Bi2MgSe4 in R-3m; r2SCAN+SOC (remark: The undoped crystal's own electrons and holes change the coefficient by 10 μV/K or more up to 10¹⁸ per cm³ at 600 K and up to 10¹⁹ at 900 K, and the second set's often at heavier doping and lower temperature too. Those values, of which some even have their sign reversed, hang on the gap, and on giving electrons and holes the same relaxation time. r2SCAN usually makes a gap too narrow. HSE06 gives these bands a gap of 0.51 eV); undoped conductivity over relaxation time (a, 300 K) 0.00055 ×10¹⁸ per Ω m s; undoped conductivity over relaxation time (a, 600 K) 0.065 ×10¹⁸ per Ω m s; undoped conductivity over relaxation time (a, 900 K) 0.41 ×10¹⁸ per Ω m s; undoped conductivity over relaxation time (c, 300 K) 0.00028 ×10¹⁸ per Ω m s; undoped conductivity over relaxation time (c, 600 K) 0.027 ×10¹⁸ per Ω m s; undoped conductivity over relaxation time (c, 900 K) 0.14 ×10¹⁸ per Ω m s